Calculated properties

LDA run on LiCuBr2 (space group P-4m2), +1.5% biaxial strain in the (001) plane finished: calculated E_gap = 1.63 eV
LDA run on NiAs-type SnCu (space group P63/mmc), -1.5% uniaxial strain along [0001] (remark: without LO-TO splitting) finished: highest-frequency Γ mode without LO–TO splitting = 272 cm-1
PBE run on Cs2BrI (space group P4/mmm) finished: second-order elastic constant C33 = 23.95 GPa, second-order elastic constant C44 = 3.71 GPa
rigid-ion Morse (force field) run on BaSrZrTiO6 (space group Pmm2) (remark: doubtful) finished: volume per atom = 13.5 A^3/atom